[GGA-PBE] rhombohedral ordered In0.4Ga0.6As (No. 160), (11-20) surface plane, 4.2 Å thick layer: avg. NN distance r_NN = 2.477 angstrom, z_max − z_min of the slab's atomic positions = 2.862 angstrom, shortest nearest-neighbor distance = 2.430 angstrom
[GGA-PBEsol] monoclinic Mg2Sn3O8 (No. 12), (1 0 0) surface plane, 4.9 Å thick layer: avg. NN distance r_NN = 1.971 angstrom, z_max − z_min of the slab's atomic positions = 3.104 angstrom, shortest nearest-neighbor distance = 1.905 angstrom
[PBE+D3(BJ)] monoclinic ordered Hf0.5Ti0.5SSe (No. 6), two-dimensional structure, 1 ML: avg. NN distance r_NN = 2.499 angstrom, thickness excluding van der Waals radii = 3.060 angstrom, lattice constant a = 3.561 angstrom, cell parameter along the b axis = 6.161 angstrom
[GGA-PBEsol] ZrTi3Te4P2, sheet: avg. NN distance r_NN = 2.595 angstrom, thickness excluding van der Waals radii = 6.419 angstrom, lattice constant a = 3.631 angstrom, cell parameter along the b axis = 6.295 angstrom, average bond length from Ti to its 6 closest atoms = 2.620 angstrom, average bond length from Zr to its 6 closest atoms = 2.708 angstrom
[GGA-PBEsol] monoclinic ordered In0.25Ga0.25Al0.5P (No. 8), (0 1 0) surface plane, 5.9 Å thick layer: avg. NN distance r_NN = 2.362 angstrom, z_max − z_min of the slab's atomic positions = 4.531 angstrom, shortest nearest-neighbor distance = 2.320 angstrom
[rev-vdW-DF2] hexagonal MoTe2, two-dimensional structure, thickness of 2 layers: avg. NN distance r_NN = 2.732 angstrom, thickness excluding van der Waals radii = 10.71 angstrom, avg. interlayer spacing = 7.085 angstrom
[GGA-PBE] ilmenite-type ZnSnO3 (R-3), (0001) surface, 19.1 Å film: avg. NN distance r_NN = 2.025 angstrom, z_max − z_min of the slab's atomic positions = 16.95 angstrom, shortest nearest-neighbor distance = 1.909 angstrom
[GGA-PBEsol] Ba3GaN3 (P63/m), (0001) surface, 8.5 Å film: avg. NN distance r_NN = 2.233 angstrom, z_max − z_min of the slab's atomic positions = 5.732 angstrom, shortest nearest-neighbor distance = 1.918 angstrom
[GGA-PBEsol] hafnon (HfSiO4), (1 1 0) surface plane, 11.6 Å thick layer: avg. NN distance r_NN = 1.716 angstrom, z_max − z_min of the slab's atomic positions = 11.19 angstrom, shortest nearest-neighbor distance = 1.623 angstrom
[GGA-PBEsol] orthorhombic ordered WSi1.5Ge0.5 (No. 38), (0 1 0) surface plane, 9.1 Å thick layer: avg. NN distance r_NN = 2.531 angstrom, z_max − z_min of the slab's atomic positions = 7.358 angstrom, shortest nearest-neighbor distance = 2.492 angstrom
[GGA-PBEsol] rhombohedral HfZrCN (No. 160), (11-20) surface plane, 4.9 Å thick layer: avg. NN distance r_NN = 2.181 angstrom, z_max − z_min of the slab's atomic positions = 3.294 angstrom, shortest nearest-neighbor distance = 2.132 angstrom
[r²SCAN] body-centered cubic Mo, (0 0 1) surface plane, 6.3 Å thick layer: avg. NN distance r_NN = 2.597 angstrom, z_max − z_min of the slab's atomic positions = 4.393 angstrom, shortest nearest-neighbor distance = 2.597 angstrom
[PBE+D3(BJ)] epsilon-GaTe (P-6m2), sheet, 1 layer: avg. NN distance r_NN = 2.563 angstrom, thickness excluding van der Waals radii = 5.002 angstrom, lattice constant a = 4.084 angstrom
[GGA-PBE] K2Au2GeSe4, (010) film, about 10 Å thick (on the ordered crystal's own axes), with S for the outermost Se: avg. NN distance r_NN = 2.568 angstrom, thickness excluding van der Waals radii = 9.445 angstrom, distance from a substituted site to the nearest host atom in the film = 2.258 angstrom
[r2SCAN+D3(BJ)] CdI2-type MgI2, two-dimensional structure, thickness of 2 layers: avg. NN distance r_NN = 2.919 angstrom, thickness excluding van der Waals radii = 10.26 angstrom, avg. interlayer spacing = 6.920 angstrom
[GGA-PBEsol] hexagonal Ti2Ga (No. 194), (10-10) surface plane, 15.5 Å thick layer: avg. NN distance r_NN = 2.599 angstrom, z_max − z_min of the slab's atomic positions = 14.28 angstrom, shortest nearest-neighbor distance = 2.556 angstrom
[GGA-PBE] orthorhombic PbGeO4 (No. 65), (0 1 0) surface plane, 6.9 Å thick layer: avg. NN distance r_NN = 1.990 angstrom, z_max − z_min of the slab's atomic positions = 6.173 angstrom, shortest nearest-neighbor distance = 1.883 angstrom
[GGA-PBE] Ni2GeSi (Pmn21), (100) surface, 6.8 Å film: avg. NN distance r_NN = 2.297 angstrom, z_max − z_min of the slab's atomic positions = 5.211 angstrom, shortest nearest-neighbor distance = 2.245 angstrom
[GGA-PBE] trigonal ordered Ga0.5Al0.5As (No. 156), (11-20) surface plane, 8.1 Å thick layer: avg. NN distance r_NN = 2.457 angstrom, z_max − z_min of the slab's atomic positions = 6.543 angstrom, shortest nearest-neighbor distance = 2.427 angstrom
[GGA-PBE] PtNiSi2, thin film exposing the (010) face, approximately 12 Å thick, indexed in the ordered unit cell, with Pd on the outermost Pt sites: avg. NN distance r_NN = 2.344 angstrom, thickness excluding van der Waals radii = 10.49 angstrom, distance from a substituted site to the nearest host atom in the film = 2.407 angstrom
[GGA-PBEsol] cubic TiCo (No. 221), (1 1 0) surface plane, 12.5 Å thick layer: avg. NN distance r_NN = 2.479 angstrom, z_max − z_min of the slab's atomic positions = 10.49 angstrom, shortest nearest-neighbor distance = 2.351 angstrom
[r²SCAN] Na3BiO4 (I-42m), (100) surface, 10.5 Å film: avg. NN distance r_NN = 2.084 angstrom, z_max − z_min of the slab's atomic positions = 9.642 angstrom, shortest nearest-neighbor distance = 1.979 angstrom
[r²SCAN] tetragonal Ga2AlSbAs2 (No. 119), (1 0 0) surface plane, 6.2 Å thick layer: avg. NN distance r_NN = 2.488 angstrom, z_max − z_min of the slab's atomic positions = 4.854 angstrom, shortest nearest-neighbor distance = 2.447 angstrom
[GGA-PBE] Sn6Ge3PbSi2 (C2), (100) surface, 19.9 Å film: avg. NN distance r_NN = 2.680 angstrom, z_max − z_min of the slab's atomic positions = 18.46 angstrom, shortest nearest-neighbor distance = 2.629 angstrom